First-principles data

| compound | system | method | remark | shortest distance from the molecule's Ru to the surface's O [Å] | height of the precursor's Ru above the undisturbed layer's top heavy atom [Å] | net Bader charge of the adsorbed molecule [e] |
|---|---|---|---|---|---|---|
| methylated amorphous SiO2 (a model of SiOCH), with 2.8 Si-CH3 and 1.4 OH per nm² | RuO4 adsorbed on a full inhibitor layer of 1,3-dimethylimidazol-2-ylidene (bound by IMe + H* → C5H9N2*; 0.7 per nm²), 1.45 nm² cell | r²SCAN+rVV10 | one patch of a glass that a learned potential made; the slab may have a lower form | 3.20 | 0.6 | -0.06 |